Task: estimate the GFN1-xTB (tight binding) result for Ag6Sn (R-3m).
Answer: frequency of the lowest Γ-point optical mode (negative values denote imaginary frequencies) 49.96 cm^-1